According to SevenNet-l3i5 (machine-learned potential), a neutral nickel monovacancy (V_Ni) in tetragonal CuNiCaSi2 (#119) (supercell size: 25 atoms, reference: pure elements) has a formation energy of 1.63 eV.